First-principles data

At the r2SCAN level, CrRu3Pt2 (Pm) shows a heat of formation of 0.00 eV per atom.
According to SevenNet-0 (machine-learned potential), BaPb3Se3S (I4/mmm) has a heat of formation of -0.93 eV per atom.
At the HSE06 level, Cu2ZnCl4 (I-42m) shows a heat of formation of -0.92 eV per atom.
At the PET-OMAD-S+D3(BJ) (machine-learned potential) level, KScSeTe (R3m) shows a heat of formation of -1.46 eV per atom.
At the PBEsol level, Mn8Co (I4/mmm) (remark: not the ground state; doubtful) shows a heat of formation of 0.00 eV per atom.
At the r2SCAN+D3(BJ) level, Sc2Bi2Sb2Te9 (Cm) shows a heat of formation of -0.61 eV per atom.
At the r2SCAN level, MgCu3O4 (Cmmm) (remark: doubtful: the cell's symmetry or starting geometry may have kept it from a lower structure) shows a heat of formation of -1.20 eV per atom.
According to PBEsol, Sc3RhGaAl2Sn2 (Amm2) has a heat of formation of -0.73 eV per atom.
At the SevenNet-0 (machine-learned potential) level, Pd4NiAl5 (P4/mmm) shows a heat of formation of -0.85 eV per atom.
According to rev-vdW-DF2, MoSnS4 (Pmmn) has a heat of formation of -0.47 eV per atom.
According to r2SCAN, SrLa4Se5 (I4/mmm) has a heat of formation of -2.27 eV per atom.
According to r2SCAN, Sr2Pd3 (Cmce) has a heat of formation of -0.65 eV per atom.
According to r2SCAN, Hf5Sn3B4N4 (Cm) (remark: doubtful: it includes the strain energy of another functional's geometry) has a heat of formation of -0.74 eV per atom.
At the PBEsol level, TaIr (Pmma) shows a heat of formation of -0.59 eV per atom.
At the PBEsol level, CaAgF4 (I41/a) shows a heat of formation of -2.43 eV per atom.
At the optB88-vdW level, Zn4Te3S (P-43m) shows a heat of formation of -0.56 eV per atom.